Computed values

CsKSnCl6 (F-43m) by GGA-PBEsol -> electron effective mass 0.49 m_e